DFT results

crystal, symmetry, system, functional, remark, result
β-silicon nitride, -, "interstitial P, 1×10²⁰ defects per cm³ in the +2 charge state, 1 unpaired spin each, without phonon-carrier scattering, isotropic average", HSE06 (partly with r2SCAN force constants) + T-matrix and Boltzmann transport, the same calculation in r2SCAN missed its lab check on dopants that give free carriers; the defect's scattering is probably a little low; leaves out scattering by the defect's spin or reorientation; this method makes the pure crystal's conductivity far too high; a defect's relative effect may be much too large, reduction of the lattice thermal conductivity at 300 K 50 %
ZnInGaO4 (indium gallium zinc oxide), R3m, "substitutional Na impurity at the In site, ordered supercell, charge state 0, 1E+20 defects/cc, isotropic average", PBEsol (partly with r2SCAN force constants) + T-matrix and Boltzmann transport, "the same calculation in r2SCAN missed its lab check; the real, disordered material conducts heat much less well; probably a little high, from the phonon mesh", reduction of the lattice thermal conductivity at 300 K 34 %; added thermal resistivity at 300 K 22 m K/kW
zincblende boron phosphide, -, "substitutional H impurity at the P site, charge state +2, off-center H, free-carrier scattering neglected, defect concentration 1×10²⁰ cm⁻³", r2SCAN + T-matrix and Boltzmann transport, this method missed its lab check on dopants that give free carriers, reduction of the lattice thermal conductivity at 300 K 71 %; added thermal resistivity at 300 K 5.2 m K/kW
rutile tin dioxide, P42/mnm, "interstitial Mg, q = +2, defect density 1×10²⁰ cm⁻³, without phonon-carrier scattering, orientational average", HSE06 (partly with r2SCAN force constants) + T-matrix and Boltzmann transport, the same calculation in r2SCAN missed its lab check on dopants that give free carriers; the defect's scattering is probably a little low, reduction of the lattice thermal conductivity at 300 K 31 %; added thermal resistivity at 300 K 9.6 m K/kW